DFT results

- monoclinic ZrO2, N substitutional on O next to a H interstitial defect, charge -1, spin 1/2, on the O site with 3 Zr at a mean 2.09 Å, about C1 symmetry, nucleus: Zr with 7 O at 2.09 to 2.27 Å, 3.3 Å from the atom with the most spin: DD-PBE0 on HSE06 geometries (remark: not checked against measurements; this charge is never the stable one) quadrupole coupling eQVzz/h of ⁹¹Zr -16.1 MHz